formula & symmetry & method & result \\
\hline
potassium yttrium indium oxide (K$_{3}$YIn$_{2}$O$_{6}$) & C2/m & r2SCAN+SOC & valence spin splitting 0.00 meV; valence spin splitting coefficient α 0.00 eV Å; conduction spin splitting 0.00 meV; conduction spin splitting coefficient α 0.00 eV Å \\
Mn$_{3}$Si$_{3}$O$_{10}$ & C2/c & r2SCAN+U & bulk over shear modulus 1.46; longitudinal sound speed 6.51 km/s; transverse sound speed 3.89 km/s; mean sound speed 4.31 km/s; Debye temperature 564 K; minimum lattice thermal conductivity 1.5 W/(m K) \\
Sc$_{2}$Zn$_{2}$Al intermetallic & Immm & r²SCAN & energy of formation -0.37 eV per atom \\
LaPdZn$_{3}$ intermetallic & P6$_{3}$/mmc & r²SCAN & volume 19.4 Å³ per atom \\
Ti2Cu2Au & P4/mbm & r²SCAN & quadrupole coupling size (Cu) 11.8 MHz; highest NQR line (Cu) 6.11 MHz \\
La3Mg4Ge4 & Immm & r²SCAN & mean Bader basin volume (La) 24.3 Å³; mean Bader basin volume (Mg) 7.6 Å³; mean Bader basin volume (Ge) 40.0 Å³ \\
BaCr(BO3)2 & P-1 & r2SCAN+U & elastic constant (C24) 9.4 GPa; elastic constant (C25) -13.6 GPa; elastic constant (C26) 6.5 GPa; elastic constant (C34) 2.3 GPa; elastic constant (C35) -0.7 GPa; elastic constant (C36) 0.9 GPa \\
La$_{5}$CTe$_{4}$ & I4 & r2SCAN+rVV10 & states at Fermi level with spin-orbit coupling 0.63 per eV per atom \\
C$_{6}$H$_{7}$IO$_{3}$ & P2$_{1}$ & r2SCAN+rVV10 & field gradient Vzz (I) 109 ×10²¹ V/m²; field gradient's asymmetry (I) 0.19; quadrupole coupling size (I) 1808 MHz; highest NQR line (I) 539 MHz \\
Ca5Au2Zn & I4/mcm & r²SCAN & states at Fermi level with spin-orbit coupling 0.69 per eV per atom \\
Cu$_{4}$KAsS$_{4}$ & P2$_{1}$ & r²SCAN & elastic constant (C44) 24.0 GPa; elastic constant (C55) 22.4 GPa; elastic constant (C66) 18.9 GPa; elastic constant (C15) 9.0 GPa; elastic constant (C25) 5.3 GPa; elastic constant (C35) 6.6 GPa \\
KCoMoS3 & P21/m & r²SCAN & energy of formation -0.90 eV per atom \\